With DFT (PBEsol), we obtain for B3 Ca5 F1 O9 (space group Cm, no. 8) (ε_[010] = +0.75%, uniaxial) (remark: without LO-TO splitting) a highest zone-center phonon frequency of 1321 cm-1.